CH2CHC(O)CCHC on Mo(110) by rev-vdW-DF2 (remark: this method missed its lab check) => formation energy referenced to gas-phase CH4, H2O and H2 4.49 eV